Calculated properties

non-crystalline In-Zn oxide of metal composition In:Zn = 5:1, In atom (bonded to 6 O at 2.11 to 2.19 Å), defect-free, melt-quenched sample 5
functional: r²SCAN
remark: such values missed their lab check, which had only other elements; a learned potential made the glass
¹¹⁵In NMR quadrupolar coupling parameter C_Q: 98 MHz
asymmetry parameter η of the electric field gradient tensor: 0.46